DFT results

| Crystal | Symmetry | Theory | Result |
|---|---|---|---|
| TiTa3(PO4)6 | P1 | hybrid DFT (HSE06) | theoretical bandgap energy 2.1 eV |
| monoclinic Y<sub>3</sub>Rh<sub>4</sub>In<sub>7</sub> | C2/m | DFT (r2SCAN) | volume-normalized absorption cross section of a small nanosphere in water (400–700 nm) 20 μm²/μm³; volume-normalized absorption cross section of a small nanosphere in water (700–1350 nm) 5.1 μm²/μm³ |
| monoclinic RbZnInO<sub>3</sub> | P2<sub>1</sub>/m | DFT (r2SCAN) | electron effective mass along the b axis 0.31 m_e; conduction-band effective mass at 18° from the normal to the (001) plane 0.36 m_e; effective mass of electrons at an angle of 18° to the crystallographic a axis 0.45 m_e |
| C5H5AuClNO | P-1 | r²SCAN+rVV10 | E above hull 332 meV/atom; cohesive energy (E<sub>coh</sub>) 4.66 eV per atom; theoretical density 3.16 g/cm3; SOC-corrected formation energy -0.157 eV per atom |
| tetragonal Ba<sub>5</sub>Bi<sub>2</sub>OSe | P4/mmm | r²SCAN+rVV10 | basal-plane hole effective mass 0.21 m_e; m<sub>h</sub>* (∥ c) 3.2 m_e |
| La3Pt2Zn4 | C2/m | DFT (r2SCAN) | plasma frequency ω<sub>p</sub> 3.88 eV; square root of the mean-square Fermi velocity 4.53 ×10⁵ m/s; product of electrical resistivity ρ and carrier mean free path λ 16.4 ×10⁻¹⁶ Ω m²; lowest Drude plasma frequency 3.43 eV; maximum Drude plasma frequency 4.25 eV; electrical resistivity times electron mean free path (ρ·λ) for transport along the best axis 14.7 ×10⁻¹⁶ Ω m² |
| tetragonal Sr<sub>4</sub>ZnGa | P4/mmm | r²SCAN+rVV10 | interband contribution to ε<sub>2</sub> at 3 eV 3.6; interband contribution to ε<sub>2</sub> at 5 eV 3.4 |
| orthorhombic Sn<sub>3</sub>Te<sub>2</sub>S | Immm | r²SCAN+rVV10 | LSPR quality factor −ε′/ε″ (λ = 633 nm) 0.02; solar absorptivity of the opaque material 35 %; daylight transmittance of a 10 nm film 10 %; hyperbolic window width 0.00 eV; average interband contribution to Im(ε) in the 800–2500 nm range 35 |